Task: estimate the result of a mean-field microkinetic model on RPBE//rev-vdW-DF2 (worse than guessing on published processes) for thermal ALD of W on W(110) from W(CH3)6, then H2O2 (doses: 10 Pa for 2 s then 100 Pa for 10 s, with 5 s purges) (remark: this model missed its lab check; the model has no sink for the precursor's carbon, so any that stays limits growth; saturation is unsure, as dense layers rebuild the surface; no growth of W, with solid WO3 favoured; that may be false, as this functional puts deposition too far uphill).
Answer: net areal density of W atoms added per cycle at 200 °C 0.00 atoms/nm² and net areal density of W atoms added per cycle at 300 °C 0.00 atoms/nm²